rVV10 predicts that a neutral V vacancy (site 3 of 3) in VTe2 in P-6m2 (36-atom cell, Te-rich) has a defect formation energy of 1.2 eV.
PET-OMat-S (machine-learned potential) gives neutral v_Ag in tetragonal Hf2Pd3Ag in P4mm (24-atom cell, from the pure elements) a defect formation energy of 1.5 eV.
r²SCAN gives neutral v_Al (12-fold site) in cubic FeAl2 in Fd-3m (24-atom cell, Al-rich) a defect formation energy of 2.2 eV.
MS-PBEl gives neutral v_Pd (site 5 of 5) in tetragonal ScPd14Zn in P4/mmm (32-atom cell, from the pure elements) (remark: doubtful: it includes the strain energy of another functional's geometry) a defect formation energy of 1.4 eV.
r²SCAN gives neutral v_Ge in hexagonal Ti3Nb2Ge3 in P63/mcm (32-atom cell, from the pure elements) a defect formation energy of 3.8 eV.
r2SCAN+SOC predicts that a neutral Ta vacancy (site 3 of 5) in Ta11Nb in C2/m (36-atom cell, Ta-rich) (remark: doubtful: it includes the strain energy of another functional's geometry) has a defect formation energy of 3.2 eV.
r²SCAN predicts that neutral v_Sb (7-fold site) in trigonal CaCu6Sb4 in P3 (33-atom cell, from the pure elements) has a defect formation energy of 0.5 eV.
r²SCAN gives neutral v_Si (site 3 of 4) in orthorhombic W3Ti5Si8 in Pmm2 (32-atom cell, from the pure elements) a defect formation energy of 2.5 eV.
r2SCAN+rVV10 gives neutral v_S in tetragonal In2CuMnS4 in I-42m (32-atom cell, from the pure elements) a defect formation energy of 1.1 eV.
MS1 predicts that neutral v_Nb in cubic Nb4InTe4Se4 in F-43m (52-atom cell, from the pure elements) (remark: doubtful: it includes the strain energy of another functional's geometry) has a defect formation energy of 2.5 eV.
r²SCAN predicts that a neutral Ca-on-Ga antisite in CaAu6Ga2 in P-31m (27-atom cell, from the pure elements) has a defect formation energy of -0.8 eV.
r²SCAN gives neutral Ge_Ir (6-fold site) in cubic Ti4Ir7Ge6 in Im-3m (34-atom cell, from the pure elements) a defect formation energy of 5.1 eV.
MACE-MPA-0 (machine-learned potential) predicts that neutral v_Ba in tetragonal Ba2GaAl4Si3 in P-4m2 (30-atom cell, from the pure elements) has a defect formation energy of 2.3 eV.
TM predicts that neutral v_Hf in trigonal Hf2Sn3S10 in P-3m1 (45-atom cell, from the pure elements) (remark: doubtful: it includes the strain energy of another functional's geometry) has a defect formation energy of 7.1 eV.
LDA predicts that neutral La_i in tetragonal MgLa14Bi in P4/mmm (32-atom cell, from the pure elements) (remark: doubtful: it includes the strain energy of another functional's geometry) has a defect formation energy of 0.4 eV.
rMS-RPBEl predicts that neutral Nb_Ta in trigonal HfTaNb in P3m1 (27-atom cell, from the pure elements) (remark: doubtful: it includes the strain energy of another functional's geometry) has a defect formation energy of -0.1 eV.
r2SCAN+D3(BJ) predicts that a neutral Ta vacancy in TaS2H in R3m (28-atom cell, from the pure elements) has a defect formation energy of 10.3 eV.
MACE-MPA-0 (machine-learned potential) predicts that neutral v_Cr in tetragonal Nb2Cr in I4/mmm (27-atom cell, Cr-rich) has a defect formation energy of 1.9 eV.
r²SCAN predicts that neutral v_Se in cubic ordered ScSe0.25S0.75 in Pm-3m (32-atom cell, from the pure elements) (remark: doubtful) has a defect formation energy of 3.4 eV.
PBEsol predicts that neutral v_U in orthorhombic CsUZrTe5 in Pmma (32-atom cell, from the pure elements) has a defect formation energy of 3.0 eV.
LDA predicts that neutral v_C (site 1 of 2) in monoclinic Zr6C3N2 in C2/m (33-atom cell, from the pure elements) (remark: doubtful: it includes the strain energy of another functional's geometry) has a defect formation energy of 2.7 eV.
r²SCAN predicts that neutral v_Ir in rhombohedral SrRu2IrGa4 in R-3m (32-atom cell, from the pure elements) has a defect formation energy of 0.9 eV.
WC gives neutral v_Ge in orthorhombic ordered Si0.5Ge0.5O2 in Cmmm (24-atom cell, from the pure elements) (remark: doubtful: it includes the strain energy of another functional's geometry) a defect formation energy of 11.0 eV.
PBEsol gives neutral Ga_Fe (next to 4 Ga and 8 Ni) in tetragonal Fe3Ni4Ga in I4/mmm (32-atom cell, from the pure elements) a defect formation energy of -0.2 eV.